compound, space group, system, theory, shortest distance between the two Pb atoms [Å]
Mg7PbGe4, Imm2, middle pair, r2SCAN, 5.094
rhombohedral B9PbRu8, R3m, two dopants in close proximity, r2SCAN, 2.800
orthorhombic PbTa7W8, Amm2, middle dopant pair, r2SCAN, 4.554
monoclinic Ag2In9Pb, C2/m, well-separated dopants, r2SCAN, 3.644